α-nickel molybdate in C2/m, ε<sub>biax</sub> = +2.4% in the (100) plane | DFT-HSE06 | magnetic moment: 0.3 μB/atom
Mg3Zn3S4Te2 in P3m1 | PET-OMat-S (machine-learned potential) | shear modulus (Hill average): 20.12 GPa | Young's modulus (Hill average): 53.03 GPa | elastic constant C11: 75.31 GPa | elastic constant C12: 34.69 GPa | elastic constant C13: 29.50 GPa | elastic constant C33: 100.2 GPa
ReW<sub>3</sub>Se<sub>7</sub>Te in P3m1 | HSE06+D3(BJ) | volume: 19 Å³/atom
orthorhombic tridymite (silica) in C222<sub>1</sub>, -2% axial strain in the [100] direction | non-SCC DFTB (tight binding) | energy relative to the unstrained cell: 0.787 meV/atom | uniaxial stress, positive in tension: -0.916 GPa
InAlPBi in P3m1 | DFT-r2SCAN | formation energy: -0.1 eV/atom
MnCoAl in I4mm | RPA@PBEsol (remark: doubtful: it includes the strain energy of another functional's geometry) | formation energy: -0.2 eV/atom
Co<sub>3</sub>Pt<sub>2</sub>Cu in C2/m, ε<sub>biax</sub> = -1.5% in the (001) plane | DFT-PBEsol | density of states within about 0.2 eV of the Fermi level: 0.838 states/eV per atom | spin polarisation near the Fermi level: -60.09 % | largest spin moment on one atom: 1.781 μB | energy relative to the unstrained cell: 6.806 meV/atom | mean in-plane stress, positive in tension: -5.791 GPa
CsPbCO<sub>3</sub>H in P-6m2 | GLLB-SC | hole mass (harmonic mean over directions): 0.303 m_e
ZnGa<sub>2</sub>HfO<sub>6</sub> in P-6m2 | rev-vdW-DF2 | density of states within about 0.2 eV of the Fermi level: 0.111 states/eV per atom
TiMoSe<sub>4</sub> in Cmm2 | DFT (LDA) | density of states within about 0.2 eV of the Fermi level: 0.687 states/eV per atom
Mo4AlRuN2 in P-6m2, -1.5% uniaxial strain along [11-20], other dimensions held | MS1 | calculated band gap: 0.0 eV
Y<sub>3</sub>Ga<sub>2</sub>SiGe in Cm | r2SCAN+SOC | density of states within about 0.2 eV of the Fermi level: 0.489 states/eV per atom